First-principles data

[DFT (r2SCAN)] TiNbRh₄Al₂ (space group Pmm2): electron-phonon coupling constant λ = 0.556, electronic MFP λ_e (T = 300 K) = 2.344 nm
[DFT (r2SCAN)] IrRhAl₂ (space group Fm3̄m): electron-phonon coupling constant λ = 0.178, electronic MFP λ_e (T = 300 K) = 61.28 nm
[DFT (r2SCAN)] HfNiSi (space group I4/mmm) (remark: doubtful): electron-phonon coupling constant λ = 0.518
[DFT (r2SCAN)] delafossite PdCoO2 (space group R-3m), +2.4% shear strain between [11-20] and [0001]: electron-phonon coupling constant λ = 0.061, electronic MFP λ_e (T = 300 K) = 49.03 nm
[DFT (PBEsol)] TiSiTa₂C₄ (space group P2/m), at the lattice parameters of TiAlTa₂C₄: electron-phonon coupling constant λ = 0.599, electronic MFP λ_e (T = 300 K) = 4.765 nm
[DFT (r2SCAN)] VW₂N₃ (space group Cm): electron-phonon coupling constant λ = 0.755, electronic MFP λ_e (T = 300 K) = 3.865 nm
[DFT (r2SCAN)] VMoP₂ (space group Imm2): electron-phonon coupling constant λ = 0.362, electronic MFP λ_e (T = 300 K) = 6.148 nm
[DFT (PBEsol)] NbSiAs (space group P4/nmm), (110)-plane biaxial strain: -3%: electron-phonon coupling constant λ = 0.172, electronic MFP λ_e (T = 300 K) = 14.37 nm
[DFT (r2SCAN)] Sc₃AlO (space group Pmmm), at the lattice parameters of Sc₃InO: electron-phonon coupling constant λ = 0.336, electronic MFP λ_e (T = 300 K) = 5.203 nm
[DFT (r2SCAN)] MnP-type nickel monosilicide (space group Pnma), -3% axial strain in the [001] direction: electron-phonon coupling constant λ = 0.206, electronic MFP λ_e (T = 300 K) = 16.37 nm
[DFT (r2SCAN)] CsCl-type ruthenium aluminide, (110)-plane biaxial strain: +1%: electron-phonon coupling constant λ = 0.391, electronic MFP λ_e (T = 300 K) = 8.495 nm
[DFT (r2SCAN)] Rh₂CuSi (space group Fm3̄m): electron-phonon coupling constant λ = 0.145, electronic MFP λ_e (T = 300 K) = 24.01 nm
[DFT (r2SCAN)] Ba₂SnGe (space group Amm2) (remark: doubtful): electron-phonon coupling constant λ = 0.160, electronic MFP λ_e (T = 300 K) = 11.86 nm
[DFT (PBEsol)] dizirconium silicide (space group I4/mcm) (remark: doubtful: two programs disagree under PBEsol): electron-phonon coupling constant λ = 0.191
[DFT (PBEsol)] HfZr₃CN₂ (space group Imm2), at the lattice parameters of HfNb₃CN₂: electron-phonon coupling constant λ = 0.776, electronic MFP λ_e (T = 300 K) = 3.133 nm
[DFT (r2SCAN)] NbTiMo2Si4 (space group Pm): electron-phonon coupling constant λ = 0.468, electronic MFP λ_e (T = 300 K) = 3.318 nm